DFT results

LDA on rescaled PBEsol geometries gives the step along [011] on the (100) surface of Co in Fm-3m (unreconstructed, one layer high, from the vicinal (11 -1 1) surface with terraces 13.5 Å wide) (remark: the same calculation in r2SCAN+rVV10 missed its lab check) a step formation energy per period of 214 meV and a step formation energy per length of 88.2 meV/Å. rev-vdW-DF2 predicts that the reaction Si2Cl6* → 2 SiCl3* on Si-terminated PtSi(011) (axes b < a < c) precovered with 3.8 CH2CHCH2 per nm² (1.58 nm² cell) (remark: this method missed its lab check on clean surfaces' barriers; the barrier may be too low, as DFT didn't follow the whole path; DFT didn't follow the whole path) has an activation barrier from the adsorbed reactant of 1.31 eV and an energy of the transition state relative to the gas-phase reactant of 0.70 eV. r2SCAN predicts that a freestanding 1.08-nm-thick (100)-oriented thin film of Al₂Pt in Fm3̄m (7 atomic layers, both faces Al-terminated) (remark: this method missed its lab check on elements' work functions) has a work function of 3.97 eV. PBEsol gives the band of the O-H stretch of hydrogen-bonded OH bonded to Si (the higher in wavenumber of 2 such; one mode per cell) at the reacting site before the step O-H* + SiMe3(NEt2) → O-SiMe2(NEt2)* + CH4 on SiO₂ (amorphous, surface OH: 4.1 nm⁻²) (1.5 nm² cell) (remark: such values missed their lab check in r2SCAN+rVV10; one small patch, and a learned potential made the glass) a harmonic wavenumber of 3364 cm-1.